* fluorite-type SiO2 [Fm-3m]: rSCAN energy relative to the Ima2 structure 1323 meV/atom
* tetragonal ordered InP0.5Sb0.5 [P-4m2]: r²SCAN lowest optical phonon at the zone centre (negative if imaginary) 50.61 cm⁻¹
* tetragonal Ca2TiSiO6 [P4/mmm], -0.75% uniaxial strain along [001]: PBE lattice constant a 5.267 Å, lattice constant c 3.784 Å, density 3.988 g/cm³, mean distance to the nearest neighbour 1.982 Å, shortest distance from Si to its first shell of neighbours 1.775 Å, longest distance from Si to its first shell of neighbours 1.892 Å
* monoclinic CoNi3SiGe3 [Pm]: r²SCAN density of states within about 0.2 eV of the Fermi level 0.289 states/eV per atom
* MgSnO3 [Pm-3m]: PBE0@PBE calculated band gap 3.23 eV [observed: MgSnO3 (phase not stated): optical gap 3.38 eV (film, direct allowed, spray-deposited from 1:1 Mg:Sn solution, annealed at 500 C, Tauc plot)]
* BN, freestanding sheet, +3% biaxial strain in its plane: HSE06 ionization potential 6.74 eV
* orthorhombic ordered W0.5Mo0.5 [Cmmm]: RPBE volume 16.2 Å³/atom
* monoclinic HfCu3O4 [P2/m], at 1.5 GPa: WC volume 12.1 Å³/atom